First-principles data

compound  space group  system  theory  remark  result
polar orthorhombic hafnium oxide  Pca2$_{1}$, No. 29  Ta$_{\mathrm{Hf}}$–Sc$_{\mathrm{Hf}}$ pair  r²SCAN  some electrons of Sc_Hf–Ta_Hf(-5) may be the host's own; Sc_Hf–Ta_Hf(-5) may not be converged; some electrons of Ta_Hf(-4) may be the host's own  binding energy of the complex (Sc$_{\mathrm{Hf}}^{-}$ + Ta$_{\mathrm{Hf}}^{4-}$ -> (Sc$_{\mathrm{Hf}}$-Ta$_{\mathrm{Hf}}$)$^{5-}$, energy cost of separating the pair) -0.48 eV
monoclinic ZrO2  P21/c  La on Zr's site next to La on Zr's site  r²SCAN  -  binding energy of the complex (La$_{\mathrm{Zr}}^{-}$ + La$_{\mathrm{Zr}}^{-}$ -> (La$_{\mathrm{Zr}}$-La$_{\mathrm{Zr}}$)$^{2-}$, energy cost of separating the pair) -0.04 eV